## ZrSSe in P3̄m1, 2D form, 1 layer thick
PBE0@PBE results
IP: 6.66 eV

## Hf₂SSe₃ in C2/m, 2D form, 1 layer thick
r²SCAN results
conduction band minimum below the vacuum level: 5.05 eV

## C₂As₂Te in P3̄m1, neutral As vacancy, vs. pure elements, 35 atoms/cell
SevenNet-l3i5 (machine-learned potential) results
remark: doubtful: it includes the strain energy of another functional's geometry
ΔEf: 3.36 eV

## ScInN₂ in P3m1
MACE-MPA-0 (machine-learned potential) results
stiffness matrix element C44: 42.95 GPa
ν_VRH: 0.322
vL (polycrystal): 5.759 km/s
shear sound speed (polycrystalline): 2.951 km/s
elastic-constant Debye temperature TD: 397.1 K